Calculated properties

gaseous AlF, name: aluminium monofluoride by binary-encounter-Bethe (BEB) theory on G0W0 levels//ωB97X-D3(BJ) (remark: not checked against measurements) → σ_ion (total, electron impact, 10 eV) 0.0639 Å², σ_ion (total, electron impact, 12 eV) 0.495 Å², σ_ion (total, electron impact, 15 eV) 1.07 Å², σ_ion (total, electron impact, 20 eV) 2.09 Å², σ_ion (total, electron impact, 30 eV) 3.32 Å², σ_ion (total, electron impact, 50 eV) 4.16 Å²
In-Ga-Zn oxide (amorphous, 1:4:1 metal atomic ratio), Ga atom (bonded to 4 O; 3.96 Å from the defect) at interstitial H (charge -1; as a hydroxyl; nearest metals Ga at 2.4 Å, In at 2.7 Å, Ga at 3.0 Å, Ga at 3.3 Å and Ga at 3.4 Å) by HSE06 on r2SCAN geometries (remark: such values missed their lab check; a learned potential made the glass; metals trap two of the electrons, and in HSE06 such forms are almost never as stable as charge +1; includes a lasting rearrangement of the glass) → ⁷¹Ga QCC (C_Q) 30.4 MHz
4H-SiC in P6_3mc, hexagonal, (N_{C} + Si_{C}) complex, 4H polytype, charge 0, spin 1/2, on the hexagonal site of C and the quasi-cubic site of C, about Cs symmetry, nucleus: Si with 4 C at 1.88 Å, 4.92 Å from the atom with the most spin by hybrid DFT (HSE06) (remark: this charge is never the stable one; the isotropic part lacks core polarization) → ²⁹Si a_iso -35.4 MHz, anisotropic part b of the silicon-29 hyperfine interaction (where A∥ = a + 2b) -0.03 MHz
SrTiO3 in the cubic Pm-3m structure with 12.5% of the Ti atoms replaced by Nb (2.1×10²¹ cm⁻³), without spin-orbit coupling, periodic arrangement of neutral dopant atoms, undoped bulk r2SCAN cell dimensions by DFT (r2SCAN) (remark: not checked against measurements; forms that distort the whole host were lower) → Fermi level position above the CBM 0.264 eV
c-BN, N_{B} center, charge +1, spin 1/2, about C3v symmetry, nucleus: N with 3 N at 1.46 Å, part of the defect, 2.03 Å from the atom with the most spin by DD-PBE0 on HSE06 geometries → isotropic hyperfine parameter A_iso of ¹⁴N 128 MHz, ¹⁴N anisotropic hyperfine constant b (A∥ = a + 2b) 19.0 MHz, C_Q(¹⁴N) -7.27 MHz, integrated spin magnetization in the atom's Voronoi volume 0.305 electrons
YAG (Y3Al5O12), Bi_{Y} center by DD-RSH-CAM (remark: a further charge may be stable) → highest stable defect charge state 2 e, lowest stable net charge 0.00 e
fluorinated m-HfO2(-111) slab with 18.3 F atoms per nm² of surface, F atom (bonded to Si, and to Hf of the surface) of intact adsorbed SiF4, adsorption density 0.76 nm⁻² by HSE06 ΔSCF on r2SCAN+rVV10 geometries (remark: its lab check passed, but had no case like this; the surface is metastable, as it has a lower form) → F 1s binding energy (referenced to the vacuum level of the adsorbate-free surface, calibrated to one measured line) 694.37 eV
Se adsorbed on free-standing monolayer 1T-ZrSe2 by dielectric-dependent range-separated hybrid r2SCAN (remark: one charge is never the lowest in HSE06 (negative U); such values missed their lab check) → acceptor ionization energy (0/1-) 1.57 eV, (0/1-) level's depth below the conduction band minimum 0.25 eV
NH2O⁻-mediated Ge–Si bond scission in the SiGe model cluster Ge(SiH3)3-SiH3 in water, reactants plus 3 explicit H2O, etchant conc. 1 M, direct non-adduct route by ωB97M-V/SMD//B3LYP-D4 (remark: this method missed its lab check; the change with temperature is unreliable; rough, as its top isn't a saddle; ωB97M-V's barriers for Ge and SiGe are far above those from measured etch rates) → activation free energy at 80 °C (largest rise from the reactants or any earlier minimum) 145.7 kJ mol⁻¹, log10(k_Eyring/s⁻¹) per bond at 80 °C with 1 mol/L etchant -8.7
adsorbed gold cluster of 2 atoms on single-layer MoTe2, energetically best arrangement flat on the substrate by r2SCAN+rVV10 → min. d(Au–Au), intracluster 2.57 angstrom, nearest-neighbor distance to a surface Te atom 2.75 angstrom, cluster charge by Bader (QTAIM) partitioning -0.32 e, Hirshfeld net spin population N↑ − N↓ of the cluster 0.0 Bohr magnetons, adhesion energy of the cluster to the support, without cluster relaxation energy (positive = attractive) 1.59 eV
a-InZnO (In:Zn = 2:1), O atom (neighbours In at 2.08 Å (which has 5 O), In at 2.09 Å (5 O), In at 2.13 Å (5 O); 2.63 Å from the defect) at an O vacancy holding one H (charge +1; as H on metal; the missing O was bonded to 3 In and 1 Zn; nearest metals In at 2.1 Å, In at 2.2 Å, In at 2.5 Å, Zn at 2.7 Å and In at 3.6 Å) by LAK ΔSCF on r2SCAN geometries (remark: not checked against measurements; a learned potential made the glass; includes a lasting rearrangement of the glass; without the cell's charged background, about 0.2 eV higher per unit of positive charge) → ΔE_B(O 1s) with respect to the pristine-film O average -0.06 eV
a-InZnO (In:Zn = 1:2), Zn atom (neighbours O at 1.90, 1.91 and 1.93 Å; nearest metal Zn at 2.97 Å; 2.21 Å from the defect) at an O vacancy (charge +2; the missing O was bonded to 3 In and 1 Zn; nearest metals In at 2.2 Å, Zn at 2.2 Å, In at 2.5 Å, In at 2.5 Å and Zn at 3.2 Å) by HSE06 on r2SCAN geometries (remark: such values missed their lab check; a learned potential made the glass; includes a lasting rearrangement of the glass) → ⁶⁷Zn NQCC (C_Q) 49.1 MHz, asymmetry parameter η of the electric field gradient tensor 0.25
single C atom inserted into amorphous Ru72B28, mean value for the set of cells by DFT (r2SCAN) (remark: not checked against measurements; a site's energy may be too low, if the glass itself settled; a most stable site has a host atom moved to another place, and a lower one may have been missed; a learned potential made the glass) → ΔE_ZPE for the activation energy of diffusion -0.02 eV
aqueous reaction between HF and SiF3-C(SiH3)3 (a cluster analogue of SiC or SiCO) that breaks the Si–C linkage, 1 M etchant, 3 more waters treated explicitly, associative channel by PBE0-D3(BJ)/SMD//B3LYP-D4 (remark: this method missed its lab check) → activation free energy at 25 °C (largest rise from the reactants or any earlier minimum) 133.4 kJ mol⁻¹, log10(k_Eyring/s⁻¹) per bond at 25 °C with 1 mol/L etchant -10.6
SiH3Cl* scission to SiH3* + Cl* on Si-terminated NiSi2 (111) precovered by 9.5 Cl nm⁻², surface cell area 1.15 nm² by RPBE//rev-vdW-DF2 (remark: the surface itself rearranges; the layer rearranges into a higher form than its reference, and a lower one may exist; it binds differently on the clean surface) → E_TS(covered) − E_TS(clean), both relative to the gas phase 3.42 eV
In-Ga-Zn oxide (amorphous, 1:1:2 metal atomic ratio), O atom (neighbours Ga at 1.81 Å (which has 4 O), Ga at 2.01 Å (4 O), In at 2.11 Å (4 O); 2.4 Å from the defect) at interstitial H (charge -1; as H on metal; nearest metals Ga at 1.6 Å, In at 2.2 Å, Zn at 2.6 Å, Zn at 2.7 Å and Ga at 3.6 Å) by DFT (r2SCAN) (remark: such values missed their lab check; a learned potential made the glass; usually not the lowest form at this charge; includes a lasting rearrangement of the glass) → NQCC C_Q for ¹⁷O 4.75 MHz, asymmetry parameter η of the electric field gradient tensor 0.51
V_O with added S near the a-HfO2/a-InGaZnO4 interface, 5.7 angstroms inside the HfO2 (amorphous) from interface 1 by hybrid DFT (HSE06) (remark: one site in one model) → total spin magnetization in charge state 0 0.00 Bohr magnetons, shortest bond distance from the S atom, to a neighbouring Hf, charge state 0 2.431 angstrom, atomic charge of S in the intrinsic atomic orbital basis, charge state 0 -0.48 e
aqueous conversion of [Cr(C6H4O2)2(H2O)2]⁻ (octahedral, quartet, ligand bound by 4 phenolic O) to [Cr(C6H4O2)(C6H5O2)(OH)(H2O)2]⁻ (octahedral, quartet, ligand bound by 3 phenolic O, protonated at phenolic O), balanced by liquid water; ligand, in any protonation state: catecholate by LC-ωPBE-D3(BJ)/SMD//B3LYP-D4 with no outer waters (remark: not checked against measurements) → standard Gibbs free energy change at 25 °C 34.4 kJ mol⁻¹
a-GaZnO (Ga:Zn = 2:1), O atom (neighbours Zn at 1.83 Å (which has 3 O), Zn at 1.87 Å (4 O), Zn at 1.89 Å (4 O)), defect-free quenched configuration #6, spectral broadening 1 eV, measured ZnO peak used as the energy calibration standard by LAK with a full core hole on r2SCAN geometries (remark: not checked against measurements; a learned potential made the glass) → O K-edge XANES peak height (absolute cross section, peak 1 of 3) 1.00 Mb, peak absorption cross section at the oxygen K edge (2nd peak out of 3) 0.56 Mb, oxygen K-edge X-ray absorption cross section at peak 3 of 3 0.50 Mb
GaN, (H_{i} + N_{i}) complex, net magnetization 1 μB (q = +1), 0 μB (q = 0) by r2SCAN + one-dimensional multiphonon theory with HSE06 coupling (remark: from an extrapolated curve; depends on where the coupling is taken; such values missed their lab check badly, and real capture can be far faster) → hole-capture cross section of the 0 charge state at 300 K, direct multiphonon process 8.9e-16 cm²
amorphous SiO2 with 4.1 OH/nm², band of the rock of CH3 bonded to N (the 3rd highest in wavenumber of 3 such; 2 modes per cell) at the reacting site before the step O-H* + (O)2Hf(C5H5)(NMe2)* → (O)3Hf(C5H5)* + HNMe2 (earlier: HfCp(NMe2)3 binds at O-H and loses NMe2 as HNMe2, then the grafted group loses NMe2 as HNMe2 to another O-H), cell area 1.5 nm² by DFT-PBEsol (remark: such values missed their lab check in r2SCAN+rVV10; one small patch, and a learned potential made the glass) → intensity-weighted average harmonic wavenumber 1036 cm^-1
wurtzite BeO in P6_3mc, hexagonal, Re_{Be} center by G0W0 from r2SCAN + r2SCAN relaxation energies (remark: spin-orbit coupling matters here, and is left out; less sure for a partly filled d or f shell; the host's gap may be too narrow; not converged with the cell's size; not checked against measurements) → (1+/0) level relative to the valence band maximum 6.09 eV
water-induced rupture of the Ge–Ge bond in the model germanium cluster Ge(GeH3)3-GeH3 with the aid of H3PO4 in aqueous medium, reactants plus 3 explicit H2O, etchant conc. 1 M, direct non-adduct route by ωB97M-V/SMD//B3LYP-D4 (remark: this method missed its lab check; ωB97M-V's barriers for Ge and SiGe are far above those from measured etch rates) → activation free energy at 25 °C (largest rise from the reactants or any earlier minimum) 176.7 kJ mol⁻¹, log10(k_Eyring/s⁻¹) per bond at 25 °C with 1 mol/L etchant -18.2, log_10 of the per-bond second-order Eyring rate constant (M⁻¹ s⁻¹) at 25 °C in the dilute limit -18.2
ZnTe, (V_{Te} + H_{i}) complex, charge +1, C2v symmetry, atom: the defect's H, with 2 Zn as neighbours by DFT (r2SCAN) → single-atom spring constant k_max along the stiffest direction with all other atoms clamped 4.37 eV/Å², on-site force constant along the intermediate principal axis (all other atoms fixed) 1.95 eV/Å², self-force constant along the softest principal axis with the rest of the lattice frozen 1.38 eV/Å², harmonic zero-point energy difference (H minus D) 44 meV
interstitial oxygen in amorphous indium zinc oxide (In:Zn = 1:3), at a site where it relaxes in charge state 0 to a peroxide ion, with O–Zn bonds of 1.98, 2.04 and 2.42 Å on one O and 1.98 and 2.04 Å on the other by HISS (remark: a learned potential made the glass; not checked against measurements, and a related check on crystals missed; one site in one model; includes a lasting rearrangement of the glass) → (0/2-) level's depth below the conduction band minimum 0.87 eV
splitting of adsorbed H2 into 2 adsorbed hydrogen atoms on the molybdenum (321) surface carrying 2.4 cyclopentadienyl groups per square nanometer, surface cell area 1.67 nm² by rev-vdW-DF2 (remark: not checked against measurements; the layer has a lower arrangement that the search missed) → energy change of the surface reaction, each species adsorbed on its own -1.01 eV
gas-phase insertion TiCpCl3 + SiF2 → Ti(SiClF2)CpCl2 by transition-state theory with Eckart tunneling on PW6B95-D3(BJ)//ωB97X-D3(BJ) (remark: the same calculation in ωB97M-V missed its lab check on rates; overstated, as the saddle lies below the reactants; may be far slower at low pressure) → log10 k_HPL at 100 °C (k in cm³/molecule/s) -15.0, log10 k_HPL at 200 °C (k in cm³/molecule/s) -15.1, log10 k_HPL at 300 °C (k in cm³/molecule/s) -15.2, log10 k_HPL at 400 °C (k in cm³/molecule/s) -15.2
zircon-type HfSiO4, Ir_{Si} center by hybrid DFT (HSE06) (remark: spin-orbit coupling matters here, and is left out; less sure for a partly filled d or f shell; the host's gap may be too narrow) → (2+/1+) level relative to the valence band maximum 1.38 eV, (2+/1+) level's depth below the conduction band minimum 5.87 eV, (1+/0) level relative to the valence band maximum 2.21 eV, donor ionization energy (1+/0) 5.04 eV, acceptor ionization energy (0/1-) 3.85 eV, (0/1-) level's depth below the conduction band minimum 3.40 eV
protonolysis reaction RhF6 + (CH3)3CNH2 → Rh((CH3)3CNH)F5 + HF in the gas phase by r2SCAN-D4//ωB97X-D3(BJ) (remark: the same calculation in ωB97M-V missed its lab check on activation energies) → H(TS) − H(separated reactants) at 298 K on the quartet path -18.8 kJ mol⁻¹
R-type MoSi2N4 bilayer with AbBcBbA BcCaCcB stacking, 2 GPa pressure applied perpendicular to the layers, first letter is the lowest site, anion sites in capitals by rev-vdW-DF2 with spin-orbit coupling (remark: not checked against measurements) → E_v(Γ) vs. top-surface vacuum level -5.319 eV, fraction of the VBM state localized on layer 1 from the bottom 94 %, fraction of the VBM state localized on layer 2 from the bottom 6 %, E_CBM at K w.r.t. the vacuum above the top surface -3.818 eV, CBM weight on layer 1 from the bottom 0.00 %, CBM weight on layer 2 from the bottom 100 %
amorphous In-Ga-Zn oxide (In:Ga:Zn = 3:1:2), O atom (bonded to 1 In, 1 Ga and 2 Zn; 3.41 Å from the defect) at an O vacancy holding one H (charge -1; as H on metal; the missing O was bonded to 1 In and 2 Zn; nearest metals Zn at 1.8 Å, In at 1.9 Å, Zn at 1.9 Å, In at 3.1 Å and Ga at 3.5 Å) by DFT (r2SCAN) (remark: not checked against measurements; a learned potential made the glass; it may ionize in a larger cell; metals trap two of the electrons, and in HSE06 such forms are almost never as stable as charge +1; without the cell's charged background, about 0.2 eV higher per unit of positive charge; with the core hole its sign may differ) → O 1s binding energy shift in the initial-state approximation, relative to the O mean in the pristine film 0.38 eV, initial-state ΔBE(O 1s) vs. the same atom without the defect -0.06 eV
an O vacancy near the interface of SiO2 on the polar faces of Al0.25Ga0.75N, 4.1 Å into the amorphous SiO2 from interface 2, the N face, (000-1), of Al0.25Ga0.75N against SiO2, at a site bonded to 2 Si, Fermi level at the VBM of Al0.25Ga0.75N, against O2 molecules by DFT (r2SCAN) (remark: one site in one model; not checked against measurements) → ΔE_f, charge state +2 4.05 eV, ΔE_f, charge state +1 4.57 eV, ΔE_f, charge state 0 5.11 eV